Compound, Symmetry, Functional, Result
Li2CeAcTe4, P2/m, HSE06 hybrid DFT, theoretical smallest direct gap 1.76 eV
Sc2ZrNiCu2In3, Amm2, r2SCAN meta-GGA, C_abs/V of a small sphere in water (400–700 nm) 15 μm²/μm³; C_abs/V of a small sphere in water (700–1350 nm) 4.1 μm²/μm³
LaPtZn, "Pnma, No. 62", r2SCAN meta-GGA, width of the photon-energy range with hyperbolic dispersion 0.00 eV; average interband dielectric loss factor ε″ over the 800–2500 nm band 40
IrPtGa₂, "P4/mmm, No. 123", r2SCAN meta-GGA, unscreened Drude plasma frequency ħω_p 7.00 eV; unscreened plasma energy (minimum over polarisation directions) 5.66 eV; energy of the lowest plasmon mode 18.87 eV; −ε1/ε2 at 633 nm 0.08; solar-weighted absorptance of an optically thick sample 39 %; light transmittance τv of a 10 nm layer 34 %
BaAl2Sn2, P4/nmm, r2SCAN meta-GGA, wavelength of the dip in reflectivity 690 nm; R at the reflectance dip 53 %
AuAsSe, "P1, No. 1", r2SCAN meta-GGA, real dielectric function ε1(633 nm) 4.5; imaginary part of the dielectric constant at a wavelength of 633 nm 8.4
BaPd2SnBi, P21/m, r²SCAN+rVV10, formation energy -0.74 eV/atom
C₃H₅NO, "P2₁/c, No. 14", r²SCAN+rVV10, DOS effective mass md* of the conduction band 7.4 mₑ; effective conduction band density of states (300 K) 5e+20 cm^-3; CB1–CB2 separation 0.00 eV; effective hole mass 16 mₑ; effective hole mass for density of states calculations 17 mₑ; effective density of states at the valence band edge at 300 K 1.8e+21 cm^-3